HISS run on Ti₇Ni₆ in #166, -0.75% biaxial strain in the (0001) plane finished: density of states within about 0.4 eV of the Fermi level = 0.822 states/eV per atom
WC run on Ba₂MnN₃ in #2, on the lattice of Ca2MnN3 finished: density of states within about 0.4 eV of the Fermi level = 0.319 states/eV per atom
HSE06 run on Y₃P₂Bi in #164 finished: density of states within about 0.4 eV of the Fermi level = 0.161 states/eV per atom
PBEsol run on ZnTaNbSb₃ in #24 finished: density of states within about 0.4 eV of the Fermi level = 0.387 states/eV per atom